| formula | space group | case | theory | remark | result |
|---|---|---|---|---|---|
| Co2Pt2NiAl | C2/m | uniaxial strain ∥ [001]: +3% | EAM (force field) | - | energy difference ΔE with respect to the unstrained lattice 5.164 meV per atom; uniaxial stress (tension positive) 4.172 GPa |
| 2H-silicon | - | -3.6% biaxial strain parallel to (11-20) | PET-OMat-S (machine-learned potential) | - | energy difference ΔE with respect to the unstrained lattice 33.33 meV per atom; mean in-plane normal stress in the tension-positive convention -7.142 GPa |
| NaCuSe | Cmme | +2% (001) biaxial strain, out-of-plane dimension fixed | AM05 | - | energy difference ΔE with respect to the unstrained lattice 3.849 meV per atom; mean in-plane normal stress in the tension-positive convention 1.166 GPa |
| In2B2PAs3 | Cm | -1.5% biaxial strain parallel to (010) | DFT-PBEsol | - | energy difference ΔE with respect to the unstrained lattice 4.953 meV per atom; mean in-plane normal stress in the tension-positive convention -2.532 GPa |
| Ca3GeO5 | P-43m | -1% biaxial strain parallel to (001) | vdW-DF2 | - | energy difference ΔE with respect to the unstrained lattice 0.815 meV per atom; mean in-plane normal stress in the tension-positive convention -0.819 GPa |
| TiNb11 | Cmmm | uniaxial strain ∥ [100]: -2% | DFT-r2SCAN | doubtful: the k-mesh, or the interpolation on it, may be too coarse | energy difference ΔE with respect to the unstrained lattice 2.180 meV per atom; uniaxial stress (tension positive) -1.224 GPa |
| NiCuAl2 | Imm2 | +3% biaxial strain parallel to (001) | DFT-r2SCAN | doubtful | energy difference ΔE with respect to the unstrained lattice 17.61 meV per atom |
| Cd2ZnSSe2 | Cmc21 | uniaxial strain ∥ [100]: +2.4% | PET-OMat-S (machine-learned potential) | - | energy difference ΔE with respect to the unstrained lattice 2.386 meV per atom; uniaxial stress (tension positive) 1.214 GPa |